Formula	Symmetry	Functional	Enthalpy of formation [eV per atom]
TmCo3Ag2	P6/mmm	PET-OMat-S (machine-learned potential)	0.08